compound	symmetry	system	functional	remark	result
Na2Zn2CSe	P4mm	-2.4% uniaxial strain along [001]	RPBE+D3	-	hole mass (harmonic mean over directions) 0.835 m_e
Al5P4As	I-4	-	DFT-PBEsol	-	hole mass (harmonic mean over directions) 0.325 m_e; shear modulus (Hill average) 44.44 GPa; Young's modulus (Hill average) 113.3 GPa; elastic constant C11 133.8 GPa; elastic constant C12 53.85 GPa
Cd3Be2S5	R3m	-	PBE+SOC	-	hole mass (harmonic mean over directions) 0.516 m_e
Rb2ScAgBr6	Fm-3m	+4.5% biaxial strain parallel to (111), zero out-of-plane strain	DFT-PBE	doubtful	hole mass (harmonic mean over directions) 0.776 m_e